Computed values

compound & space group & case & experiment & method & remark & result \\
\hline
PdPt$_3$Fe$_{12}$ & I4/mmm & - & - & r2SCAN & - & near-Fermi-level density of states (DOS, window half-width ≈ 0.4 eV) 0.846 states/eV per atom; spin polarization near the Fermi level -70.36 %; highest spin moment of any atom 3.019 μB \\
monoclinic ordered K0.5Li0.5HTe & #6 & - & - & PBE & - & a-axis lattice constant 4.804 Å; unit cell dimension b 5.220 Å; unit-cell parameter c 7.170 Å; density 2.902 g/cc; average distance from each atom to its closest neighbor 2.028 Å; lattice parameter β (conventional cell) 105.2 ° \\
Li$_3$Ge & Fm$\bar{3}$m & - & - & PBEsol & - & avg. Fermi velocity v$_F$ 7.685 10⁵ m/s \\
ZnPbSe$_2$ & P$\bar{6}$m2 & - & - & r2SCAN+rVV10 & - & atomic volume 31 Å³ per atom \\
B2 RuSi & - & biaxial ε$_∥$ = +3%, (110) plane & - & PBEsol & - & atomic volume 13 Å³ per atom \\
Ga$_3$As$_2$Sb & I$\bar{4}$m2 & - & - & PBE & - & a-axis lattice constant 4.182 Å; unit-cell parameter c 17.67 Å; density 5.166 g/cc; average distance from each atom to its closest neighbor 2.538 Å \\
Li$_6$Na$_3$K$_3$As$_4$ & Cm & - & - & PBEsol & - & density 2.118 g/cc; average distance from each atom to its closest neighbor 2.735 Å; a-axis lattice constant 14.79 Å; unit cell dimension b 5.584 Å; unit-cell parameter c 10.31 Å; lattice parameter β (conventional cell) 103.7 ° \\
Hf3Ti2N5 & R-3m & +2% uniaxial strain along [0001] & - & PBEsol & - & near-Fermi-level density of states (DOS, window half-width ≈ 0.2 eV) 0.389 states/eV per atom; strain energy per atom 4.691 meV/atom; uniaxial stress σ (positive in tension) 7.247 GPa \\
beta-quartz SiO$_2$ & - & - & SiO2 (amorphous): electron mass 0.5 m_e (film, tunnelling effective mass, thermally grown thin oxide, Fowler-Nordheim tunnelling) & PBEsol & - & electron effective mass m* 0.53 m₀ \\
Mg3Zn5O8 & P3m1 & +3% uniaxial strain along [1-100] & - & SevenNet-0 (machine-learned potential) & - & strain energy per atom 3.997 meV/atom; uniaxial stress σ (positive in tension) 3.554 GPa \\
Ge$_3$Si$_5$ & P3m1 & -1.5% biaxial (0001) strain at constant perpendicular cell length & - & GFN1-xTB (tight binding) & - & strain energy per atom 6.541 meV/atom; mean in-plane stress σ$_∥$ (positive = tensile) -3.163 GPa \\
SiC & P6$_3$/mmc & - & SiC (6H, P63mc): band gap 2.9 eV & LDA (VWN) & - & computed band gap 0.7 eV \\
SnZnO$_3$ & C2/m & external pressure of 3 GPa & - & rigid-ion Morse (force field) & - & atomic volume 12 Å³ per atom \\
SnSi$_7$C$_8$ & P3m1 & - & - & PBEsol & without LO-TO splitting & highest-frequency Γ mode without LO–TO splitting 940 cm^-1 \\
VSe$_2$ & - & sheet & - & PBE & doubtful & near-Fermi-level density of states (DOS, window half-width ≈ 0.2 eV) 0.486 states/eV per atom; spin polarization near the Fermi level -14.63 %; highest spin moment of any atom 0.744 μB \\
Al$_2$AgTi & P4/mmm & external pressure of 3 GPa & - & LDA & - & atomic volume 15 Å³ per atom \\
AlB$_3$N$_3$P & P$\bar{6}$m2 & - & - & PBE & - & electron effective mass m* 0.32 m₀ \\
LiNaSe & F$\bar{4}$3m & biaxial ε$_∥$ = -0.75%, (001) plane & - & PBE & - & atomic volume 23 Å³ per atom \\
Ti$_2$ZrN$_3$ & P$\bar{3}$m1 & - & - & PBEsol & - & atomic volume 10 Å³ per atom \\
MoReSe$_4$ & P2$_1$/m & - & - & PBE+D3(BJ) & - & atomic volume 20 Å³ per atom \\
RhRu$_{11}$ & Amm2 & biaxial ε$_∥$ = +2.4%, (010) plane & - & PET-OMat-S (machine-learned potential) & - & strain energy per atom 30.09 meV/atom; mean in-plane stress σ$_∥$ (positive = tensile) 14.01 GPa \\
TiZrO$_4$ & I$\bar{4}$m2 & biaxial ε$_∥$ = -1%, (001) plane & - & rigid-ion Morse (force field) & - & atomic volume 13 Å³ per atom \\
SnGaAg$_6$ & Pmm2 & - & - & PBEsol & - & atomic volume 17 Å³ per atom \\
Ga$_2$InN$_3$ & Cm & biaxial ε$_∥$ = -3%, (001) plane & - & GFN1-xTB (tight binding) & - & strain energy per atom 12.19 meV/atom; mean in-plane stress σ$_∥$ (positive = tensile) -4.717 GPa \\
AlGa$_2$ScO$_6$ & R3 & under uniaxial strain of -1.2% in the [0001] direction & - & PET-OMAD-S (machine-learned potential) & - & atomic volume 10 Å³ per atom \\
Mg$_2$C$_2$O$_3$Se$_3$ & C2 & same cell size and shape as Mg$_2$C$_2$O$_3$S$_3$ & - & PBE & doubtful & electron effective mass m* 1.80 m₀ \\
MoNbSe$_4$ & P$\bar{6}$m2 & biaxial ε$_∥$ = -3.6%, (0001) plane & - & LDA & - & near-Fermi-level density of states (DOS, window half-width ≈ 0.2 eV) 0.546 states/eV per atom \\
Pt$_3$CoSi$_8$ & Pmmm & - & - & MACE-MPA-0 (machine-learned potential) & - & modulus of rigidity (Hill average) 29.12 GPa; VRH Young's modulus 82.04 GPa; ν$_{VRH}$ 0.408; polycrystalline longitudinal elastic wave velocity v$_l$ 4.933 km/s; aggregate shear-wave velocity V$_S$ 1.941 km/s; Debye characteristic temperature from elastic data 262.4 K \\
NiCo$_2$TiSi$_2$ & Pmn2$_1$ & - & - & SevenNet-l3i5 (machine-learned potential) & without LO-TO splitting & highest-frequency Γ mode without LO–TO splitting 440 cm^-1 \\
Ag$_3$InO$_2$ & R$\bar{3}$m & external pressure of 7.5 GPa & - & optB86b-vdW & - & near-Fermi-level density of states (DOS, window half-width ≈ 0.2 eV) 0.185 states/eV per atom \\
tetragonal BiOBr & - & - & optical gap 2.64 eV (powder, indirect, diffuse reflectance Tauc plot) & HSE06@PBE & - & computed band gap 3.1 eV \\
RuCu3 & P4/mmm & - & - & PBEsol & - & a-axis lattice constant 2.532 Å; unit-cell parameter c 7.468 Å; density 10.12 g/cc; average distance from each atom to its closest neighbor 2.532 Å; minimum first-shell distance around Cu 2.532 Å; d$_{max}$ from Cu to its first coordination shell 2.641 Å \\